r2SCAN gives Ta8VN9 [Cc] (middle pair) (remark: doubtful: the cell, or its vacuum, may be too small for this result) an energy change ΔE on forming the pair from isolated defects of -0.063 eV.
rVV10 predicts that the point defect Te<sub>I</sub> (site 2 of 4) in orthorhombic MoI<sub>3</sub> [Pmmn] (1 in 24) has a total spin moment per cell of 1 μB.
HSE06 gives a thin (110)-oriented layer of Mg<sub>3</sub>CaSr<sub>2</sub> (about 9 Å thick (on the ordered crystal's own axes)) a computed bandgap energy of 0.00 eV.
MACE-MPA-0 (machine-learned potential) gives Nd2CN2O2 [P-3m1] a ΔH<sub>f</sub> of -2.20 eV/atom.
r2SCAN predicts that vanadium substituting for Mo in orthorhombic Pt<sub>2</sub>MoSi<sub>3</sub> [Pmc2<sub>1</sub>] (1 in 4) has a ΔE<sub>sub</sub> of 0.01 eV.
PBEsol gives the monoclinic NiPdY<sub>4</sub> (001) surface [C2/c] (5.1 Å film) a surface energy σ of 1.02 J m⁻².
r2SCAN gives Cu substituting for Co in Nb2Cr3Co [R-3m] (1 in 4) (remark: doubtful: a missing or small moment may come from starting with too little spin, or none) a ΔE<sub>sub</sub> of 0.18 eV.
LDA gives a 2D form of monoclinic NbTeSeI<sub>2</sub> [C2/m] (2 layers) a VBM depth below vacuum of 4.85 eV.
HSE06 gives Fe substituting for Si in Ag2HgSiS3Se [Cm] (1 in 4) a computed largest gap near E<sub>F</sub> of 1.064 eV, a computed E<sub>gap</sub> (HOMO-LUMO) of 0.000 eV, a total spin moment per cell of 4.004 μB and a largest local spin magnetic moment μ<sub>spin</sub> of 3.750 μB.
HSE06 predicts that cubic MnCs<sub>2</sub>Cl<sub>6</sub> [Fm-3m] has a computed largest gap near E<sub>F</sub> of 2.186 eV, a computed E<sub>gap</sub> (HOMO-LUMO) of 2.186 eV and a largest local spin magnetic moment μ<sub>spin</sub> of 3.252 μB.
HSE06 gives the point defect As<sub>Te</sub> (next to 6 Pb) in rhombohedral SnPbSeTe [R-3m] (1 in 8) (remark: doubtful) a ΔE<sub>sub</sub> of 1.25 eV.
PBEsol gives Mn2FePdNi2 [P4mm] an electronic density of states near the Fermi level (within about 0.4 eV) of 0.857 states/eV per atom, a spin polarization ratio near the Fermi energy of -37.41 % and a largest local spin magnetic moment μ<sub>spin</sub> of 3.552 μB.
r2SCAN gives a (11-20) film of Au2InSn (about 8 Å thick (on the ordered crystal's own axes), with Al for the outermost In) a WF of 4.62 eV.
PBEsol gives the monoclinic RuYO<sub>4</sub> (001) surface [P2<sub>1</sub>/c] (3.6 Å film) (remark: doubtful: this method may have relaxed the cell to another structure than the given one) a WF of 4.71 eV.
r2SCAN gives the point defect Nb<sub>Ti</sub> in hexagonal Ir<sub>3</sub>Ti [P6<sub>3</sub>/mmc] (1 in 6) a ΔE<sub>sub</sub> of 0.20 eV.
MS-PBEl gives the tetragonal MoWSi<sub>2</sub> (110) surface [P4mm] (8.9 Å film) an electronic density of states near the Fermi level (within about 0.2 eV) of 0.454 states/eV per atom.
PBEsol predicts that the (100) surface of AgPbSeF [P4/nmm] (12.3 Å film) has a VBM depth below vacuum of 4.74 eV.
HSE06 predicts that Rb2LiAsO4 [P2_1, monoclinic] has a unit-cell parameter a of 5.824 angstrom, a b lattice parameter of 7.899 angstrom and a lattice parameter c of 6.612 angstrom.
PBEsol gives Ti2FeIn [P-1] an average volume per atom of 16.2 Å³ per atom.
r2SCAN+SOC gives the point defect W<sub>Y</sub> in AlB2-type YB<sub>2</sub> [P6/mmm] (1 in 18) (remark: doubtful: it includes the strain energy of another functional's geometry) a ΔE<sub>sub</sub> of 0.82 eV.
r2SCAN+SOC gives the neutral point defect H<sub>i</sub> in tetragonal MoTa<sub>2</sub> [I4/mmm] (27-atom cell, Ta-rich) a formation energy of -0.39 eV.
r2SCAN-L predicts that trigonal In<sub>3</sub>B<sub>3</sub>P<sub>5</sub>As [P3m1] has an electronic density of states near the Fermi level (within about 0.4 eV) of 0.098 states/eV per atom.
r2SCAN+D3(BJ) gives triclinic AgNaCl<sub>6</sub> [P-1] a unit-cell parameter a of 4.035 angstrom, a b lattice parameter of 6.728 angstrom and a lattice parameter c of 8.395 angstrom.
HSEsol predicts that the (11-20) surface of CdTiTeO6 [P312] (7.7 Å film) has an EA of 4.94 eV.
LDA gives the (100) surface of Ni2AuIn [I-4m2] (5.7 Å film) (remark: doubtful: it includes the strain energy of another functional's geometry) a surface energy σ of 2.04 J m⁻².
PBEsol predicts that hexagonal Ag<sub>3</sub>Pt<sub>2</sub>Hf<sub>3</sub> [P-62m] has an electronic density of states near the Fermi level (within about 0.4 eV) of 0.526 states/eV per atom, an arithmetic mean of the Voigt and Reuss shear moduli of 55.87 GPa, an E<sub>VRH</sub> of 148.7 GPa, an elastic stiffness coefficient c<sub>11</sub> of 225.5 GPa, an elastic stiffness coefficient c<sub>12</sub> of 112.8 GPa and an elastic stiffness coefficient c<sub>13</sub> of 113.9 GPa.
PBEsol predicts that trigonal In<sub>3</sub>Rh<sub>2</sub>Hf<sub>3</sub> [P31m] has an electronic density of states near the Fermi level (within about 0.4 eV) of 0.461 states/eV per atom.
r2SCAN predicts that the point defect Cl<sub>Se</sub> in cubic Sc<sub>4</sub>As<sub>3</sub>Se [Pm-3m] (1 in 4) has a ΔE<sub>sub</sub> of 0.75 eV.
HSE06 gives the point defect W<sub>Sc</sub> (15-fold site) in monoclinic CuSc<sub>2</sub>Ge<sub>2</sub> [C2/m] (1 in 12) an electronic density of states near the Fermi level (within about 0.4 eV) of 0.344 states/eV per atom.
EAM (force field) predicts that Ta3WMo2 [Cmmm] has an arithmetic mean of the Voigt and Reuss shear moduli of 95.80 GPa, an E<sub>VRH</sub> of 252.7 GPa, a ν<sub>H</sub> of 0.319, a polycrystalline P-wave velocity of 4.869 km/s, a transverse acoustic velocity v<sub>T</sub> in polycrystalline form of 2.510 km/s and a Debye temperature from elastic wave velocities of 327.2 K.
HSE06 gives the trigonal AlFe<sub>2</sub> (0001) surface [P-3m1] (12.7 Å film) a net magnetization of 1.77 Bohr magnetons per atom.
GAM gives a 2D form of In<sub>4</sub>TeSe<sub>2</sub>S (remark: doubtful) a VBM depth below vacuum of 5.79 eV.